Simulation summary

Neutral Va_{La} in La2Ni4P3 (space group #119) (cell size N_atoms = 36) was studied in r2SCAN+SOC, where its density of electronic states g(E) within roughly 0.4 eV on either side of the Fermi level equals 0.518 states/eV per atom. Within BLYP, a neutral Ir-on-Al antisite in Ir3InAl2 (space group P4/mmm) (24-atom cell) is found to have a density of electronic states g(E) within roughly 0.4 eV on either side of the Fermi level of 0.380 states/eV per atom. Within HSEsol, a neutral N interstitial in TaMo4N5 (space group Amm2) (50-atom cell) is found to have a density of electronic states g(E) within roughly 0.4 eV on either side of the Fermi level of 0.384 states/eV per atom. Within PBEsol, SrAu3In3 (space group #59) (remark: doubtful) is found to have a density of electronic states g(E) within roughly 0.4 eV on either side of the Fermi level of 0.380 states/eV per atom. Within BLYP+SOC, Ca3AlO (space group #221) is found to have a density of electronic states g(E) within roughly 0.4 eV on either side of the Fermi level of 0.596 states/eV per atom. Neutral Bi_{In} (next to 4 Ag, 3 Bi and 8 In) in Ag2In3Bi (space group #42) (cell size N_atoms = 36) was studied in HSE06, where its density of electronic states g(E) within roughly 0.4 eV on either side of the Fermi level equals 0.363 states/eV per atom. Nb_{V} in VNi2Ga (space group #139) (on 1 of 8 sublattice sites) was studied in r²SCAN, where its density of electronic states g(E) within roughly 0.4 eV on either side of the Fermi level equals 0.835 states/eV per atom. Within N12, neutral Va_{Sn} in PdCuSn4 (space group #69) (cell size N_atoms = 24) is found to have a density of electronic states g(E) within roughly 0.4 eV on either side of the Fermi level of 0.439 states/eV per atom. Within r²SCAN, Pt_{Al} in CsCl-type PdAl (x_Pt = 12.5%) is found to have a density of electronic states g(E) within roughly 0.4 eV on either side of the Fermi level of 0.348 states/eV per atom. Pd_{Au} in LaAu2Ge2 (space group #139) (on 1 of 10 sublattice sites) was studied in HSE06, where its density of electronic states g(E) within roughly 0.4 eV on either side of the Fermi level equals 0.244 states/eV per atom. Within PBEsol, Nb substituting for U in UFe2P2 (space group I4/mmm) (1 in 5) is found to have a density of electronic states g(E) within roughly 0.4 eV on either side of the Fermi level of 1.288 states/eV per atom, a cell spin magnetic moment of 0.007 μB and a maximum local spin moment of 0.001 μB. Cu_{Co} in CoAg2Al2 (space group #160) (on 1 of 7 sublattice sites) was studied in r²SCAN, where its density of electronic states g(E) within roughly 0.4 eV on either side of the Fermi level equals 0.389 states/eV per atom, its spin polarisation in the vicinity of the Fermi level equals -19.33 %, its cell spin magnetic moment equals 9.685 μB and its maximum local spin moment equals 1.710 μB.